Sr3ScTa2O9 in P-3m1, neutral Sc_Sr defect (site 1 of 2), 30-atom simulation cell, with respect to the elemental phases
functional: PET-OMat-S (machine-learned potential)
defect formation energy: 3.0 eV

LaSc3Zn4 in P4/mmm
functional: PBEsol
mean density of states in a window of roughly ±0.4 eV centred on EF: 0.927 states/eV per atom

Ti2RuSi2, slab cut parallel to the (100) plane, ~9 Å thick, indexed on the ordered crystal's axes, outermost Ti replaced by V
functional: HISS
calculated energy band gap: 0.0 eV

Ag2Cu5 in R-3m
functional: EAM (force field)
C44: 37.35 GPa
polycrystalline Poisson's ratio ν (Hill average): 0.349
longitudinal acoustic velocity (polycrystalline average): 4.720 km/s
aggregate shear-wave velocity VS: 2.270 km/s
θD from elastic constants: 318.8 K

Li2BaMg2Si2 in R-3m, Cd substituting for Li, 1 in 14
functional: r2SCAN+SOC
mean density of states in a window of roughly ±0.4 eV centred on EF: 0.137 states/eV per atom

InGe in P4/mmm
functional: r²SCAN
calculated energy band gap: 0.0 eV

Y5CS5 in C2/m
functional: PBEsol
formation energy from the elements: -1.9 eV atom⁻¹

TiNb2C in P63/mmc, (10-10) surface, 13.3 Å film
functional: vdW-DF
mean density of states in a window of roughly ±0.2 eV centred on EF: 1.158 states/eV per atom

CaMo6S8 in R-3, Cl substituting for S (next to 1 Ca and 3 Mo), 1 in 16
functional: r2SCAN+SOC
mean density of states in a window of roughly ±0.4 eV centred on EF: 0.459 states/eV per atom

NaLi2LaP2 in P-3m1, (11-20) surface, 10.7 Å film
functional: BLYP+D3
ionisation energy: 3.2 eV

Ca3Pd2Sn3 in C2/m, (010) surface, 9.2 Å film
functional: HSE12s
calculated energy band gap: 0.0 eV

Ti2Co2Ni2GaAl in P-4m2, neutral Co vacancy, 32-atom cell, from the pure elements
functional: r²SCAN
defect formation energy: 0.9 eV